Computed values

Task: estimate the RPBE//rev-vdW-DF2 result for the reaction AlCpI2* → AlCpI* + I* on Al/Rh-terminated RhAl(110) (remark: an adsorbate's ring lies on the surface, and has nearly left its metal).
Answer: E_TS − E_IS, with the adsorbed reactant as initial state 0.14 eV

Task: estimate the ωB97M-V/SMD//B3LYP-D4 result for HF-mediated Si–Ge bond scission in the SiGe model cluster Si(OH)F2-GeH3 in water (with 3 extra explicit water molecules and 1 M etchant, via an associative route) (remark: this method missed its lab check; ωB97M-V's barriers for Ge and SiGe are far above those from measured etch rates).
Answer: contribution of the gas-phase electronic energy to Δ‡G at T = 25 °C 82.0 kJ/mol, continuum solvation contribution to the Gibbs energy of activation at 25 °C -57.9 kJ/mol, ΔZPVE term in ΔG‡ (25 °C) 2.4 kJ/mol, thermal enthalpy term in the activation free energy at 25 °C 2.3 kJ/mol and −TΔS contribution to ΔG‡ at 25 °C 43.7 kJ/mol

Q: What does LC-ωPBE-D3(BJ)/SMD//B3LYP-D4 give for the reaction of HF(aq) with the low-k SiOCH model cluster Si(CH3)(OH)2-OSiH3 that cleaves the Si–O bond (no extra explicit H2O, [etchant] = 1 M, associative mechanism) (remark: this method missed its lab check)?
A: The Δ‡G at 25 °C (greatest increase from the reactants or any preceding local minimum) is 98.8 kJ/mol and the lg(k/s⁻¹) per bond from Eyring theory at 25 °C and c(etchant) = 1 mol/L is -4.5.

Q: What does CCSD(T)//ωB97X-D3(BJ) give for gaseous BMe2(NC4H8) (name: dimethyl(pyrrolidino)borane)?
A: The vertical ionization potential is 8.80 eV.

Task: estimate the HSE06 hybrid DFT result for a Se dopant on a F site (Se(F)) in rhombohedral aluminum fluoride.
Answer: Se–F nearest-neighbour bond length for charge +5 1.66 Å, selenium displacement from the lattice site in the +5 charge state 0.96 Å, Se–F nearest-neighbour bond length for charge +4 1.72 Å, selenium displacement from the lattice site in the +4 charge state 1.51 Å, Se–F nearest-neighbour bond length for charge +3 1.80 Å and selenium displacement from the lattice site in the +3 charge state 1.52 Å

Task: estimate the HISS result for an O vacancy with added S near the interface of amorphous Al2O3 on amorphous InGaZn4O7 (0.2 Å into the amorphous Al2O3 from interface 1) (remark: one site in one model; shallow levels aren't counted; the passivant doesn't stay bonded at the defect; includes a wider rearrangement of the stack; a more oxidized form may be more stable; a charge that is stable in HSE06 wasn't tried in r2SCAN).
Answer: stable charge state at the VBM of amorphous InGaZn4O7 6 e

Q: What does LC-ωPBE-D3(BJ)/SMD//B3LYP-D4 give for H3O⁺-assisted hydrolysis of ScCl2(H2O)–NHSc(OH)2(H2O) (a cluster mimicking ScN) at the Sc–N bond in water (1 M etchant, +3 explicit H2O, hydrolytic cleavage) (remark: this method missed its lab check; the change with temperature is unreliable; the metal has fewer neighbors than in many solids, so may react far more easily than its film; the metal may hold too few waters; ωB97M-V's barriers on metals are below measured ones; forms with a further bridge, which can be much lower, were left out)?
A: The lg(k/s⁻¹) per bond from Eyring theory at 80 °C and c(etchant) = 1 mol/L is 2.8 and the lg(k/s⁻¹) per bond from Eyring theory at 160 °C and c(etchant) = 1 mol/L is 4.5.

Q: What does a mean-field microkinetic model on rev-vdW-DF2 (worse than guessing on published processes) give for Ni2Si growth by thermal ALD from successive pulses of Ni(CH2CHCH2)2, Si2Cl6 and H2 on a δ-Ni2Si(100) substrate with Ni termination (cell axes b < a < c) (doses: 10 Pa for 2 s then 100 Pa for 10 s then 100 Pa for 10 s, with 5 s purges) (remark: this model missed its lab check; growth from the precursor alone may be false; the precursor already loosens a ligand as it lands; the model has no sink for the precursor's carbon, so any that stays limits growth; no sign that the precursor is stable; rests on which adsorbates are assumed to crowd each other; the precursor may go on decomposing, so the real window may end far lower; the film may be impure; near this end, more of the metal goes into another compound than into the film)?
A: The upper temperature limit of the ALD window (scanned from 50 to 400 °C) is 175 °C.